First-principles data

| crystal | symmetry | theory | electric field gradient Vzz at Au [×10²¹ V/m²] | Au quadrupolar asymmetry parameter ηQ | magnitude of CQ(Au) [MHz] | highest NQR transition frequency for Au [MHz] |
|---|---|---|---|---|---|---|
| Zr4AuZn5 | C2/m | r2SCAN meta-GGA | 11.8 | 0.90 | 157 | 88.3 |